Computed values

When B4CoSc in Cmmm (spin-orbit: if heavy) is calculated with DFT-r2SCAN, the ω_log (r2SCAN, with any SOC correction) is 49.0 meV and the λ⟨ω²⟩ (r2SCAN, with any SOC correction) is 1109 meV².

We ran DFT-r2SCAN on the (01-12) surface of Ti8C5 in R-3m and found that its E_surf is 2.08 J/m².